Simulation summary

DFT (LDA) gives MgZn2In2O6 [R3m] an electron effective mass of 0.19 m0.

GW (G₀W₀@r2SCAN) gives GaCdAsSe [R3m, #160] a computed band gap of 1.1 eV.

DFT-r2SCAN gives AlRu3Ta2 [Cmmm, #65] a heat of formation of -0.6 eV/atom.

DFT-PBEsol predicts that InAl2Rh [I-4m2, #119] has a volume per atom of 16 Å³/atom.

PET-OMAD-S (machine-learned potential) gives ZrRhNiCu [Pmmm] (+4.5% uniaxial strain along [001], other dimensions held) a strain energy per atom of 21.51 meV atom⁻¹ and an axial stress under uniaxial loading (tensile positive) of 10.37 GPa.

DFT-HSE06 gives Ca2RhCuGa [Imm2] a minimum optical phonon frequency ω_min at the Γ point (imaginary modes negative) of 104.0 cm-1.

SevenNet-0 (machine-learned potential) gives PtMo2HfS8 [C2/m, #12] (remark: without LO-TO splitting) an ω_max(Γ) of 335 cm-1.

DFT (LDA) predicts that Cr2MnSe4 [P-1, #2] ((001) in-plane biaxial strain of -3%, no out-of-plane cell relaxation) has a max. atomic spin moment ms of 4.032 μ_B.

DFT-PBEsol gives Pd5Rh [P4/mmm, #123] (under biaxial strain of -2% in the (100) plane) (remark: without LO-TO splitting) an ω_max(Γ) of 244 cm-1.

BEEF-vdW predicts that PtSSe [P3m1, #156] (at 2 gigapascals) has a DOS within ~0.4 eV of EF of 0.227 states/eV per atom.

DFT (LDA) gives Ca2GeS3 [P-3m1] a computed Eg^dir of 1.739 eV.

DFT-HSE06 predicts that PbPt3 [Pm-3m, #221] (fixed Pt3Al cell) has a computed band gap of 0.0 eV.

DFT-r2SCAN predicts that Cu3Rb2KAsP [R3m, #160] has a hole effective mass (harmonic mean over directions) of 1.169 m0, a highest Gamma-point phonon wavenumber of the calculated cell of 359.3 cm-1 and an alloy formation enthalpy from the R-3m parent compounds KRb2Cu3P2 and KRb2Cu3As2 of -0.371 meV atom⁻¹.

PET-OMAD-S (machine-learned potential) gives ZrPdAg [I4mm] a volume per atom of 17 Å³/atom.

DFT-PBEsol predicts that HfMgN2 [R-3m, #166] (at 5 gigapascals) has a minimum optical phonon frequency ω_min at the Γ point (imaginary modes negative) of 172.4 cm-1.

GW (G₀W₀@r2SCAN) predicts that HgAg2GeS3Te [Cm, #8] ((001) in-plane biaxial strain of +3%, no out-of-plane cell relaxation) (remark: doubtful) has a computed Eg^dir of 0.662 eV.